Simulation summary

At the DD-PBE0 on HSE06 geometries level, a Cu substitutional on Hf (Cu_Hf) in monoclinic hafnium dioxide (P21/c) (charge -1, spin 1, about C1 symmetry, nucleus: Cu with 6 O at 1.92 to 2.31 Å, part of the defect and with the most spin) (remark: the ground state is unsure) shows a net unpaired spin inside the atomic Voronoi polyhedron of 1.016 electrons.
At the PBEsol on HSE06 geometries level, Ag on Si's site next to interstitial H in diamond cubic Si (Fd-3m) (charge -1, spin 1/2, about Cs symmetry, nucleus: Si with 4 Si at 2.35 to 2.36 Å, 3.8 Å from the atom with the most spin, mean of 2 alike, the higher in axial coupling's size of 2 such) (remark: not fully relaxed) shows a net unpaired spin inside the atomic Voronoi polyhedron of 0.017 electrons.
At the r2SCAN on HSE06 geometries level, interstitial H next to interstitial H in β-Si3N4 (P63/m) (charge -1, spin 1/2, about Cs symmetry, nucleus: Si with 4 N at 1.71 to 1.74 Å, 5.58 Å from the atom with the most spin) (remark: this charge is never the stable one) shows a net unpaired spin inside the atomic Voronoi polyhedron of 0.004 electrons.
At the PBEsol on HSE06 geometries level, a F substitutional on O (F_O) in monoclinic zirconium oxide (charge 0, spin 1/2, on the O site with 3 Zr at a mean 2.09 Å, about C1 symmetry, nucleus: Zr with 7 O at 2.03 to 2.29 Å, 3.95 Å from the atom with the most spin) shows a net unpaired spin inside the atomic Voronoi polyhedron of 0.035 electrons.
At the DD-PBE0 on HSE06 geometries level, the C vacancy paired with the Si vacancy (V_C–V_Si) in beta-carborundum (3C polytype, charge 0, spin 1, about C3v symmetry, nucleus: Si with 4 C at 1.83 to 1.91 Å, 1.83 Å from the atom with the most spin, mean of 6 alike) shows a net unpaired spin inside the atomic Voronoi polyhedron of 0.011 electrons.
According to DD-PBE0 on HSE06 geometries, a P substitutional on N (P_N) in wurtzite aluminium nitride (charge +3, spin 1/2, about C1 symmetry, nucleus: P with 1 N at 1.78 Å and 4 Al at 2.22 to 2.51 Å, part of the defect and with the most spin) (remark: a lower, rearranged state exists) has a net unpaired spin inside the atomic Voronoi polyhedron of 0.525 electrons.
At the r2SCAN on HSE06 geometries level, B at an interstitial site (B_i) in zinc-blende Si0.5Ge0.5 (an ordered alloy, charge 0, spin 1/2, about Cs symmetry, nucleus: Ge with 4 Si at 2.41 to 2.47 Å, 3.47 Å from the atom with the most spin) (remark: this charge is never the stable one) shows a net unpaired spin inside the atomic Voronoi polyhedron of 0.021 electrons.
At the r2SCAN on HSE06 geometries level, a native C interstitial (C_i) in carbon (C) (Fd-3m) (charge -1, spin 1/2, about C2v symmetry, nucleus: C with 4 C at 1.40 to 1.58 Å, 2.2 Å from the atom with the most spin, mean of 2 alike) shows a net unpaired spin inside the atomic Voronoi polyhedron of 0.041 electrons.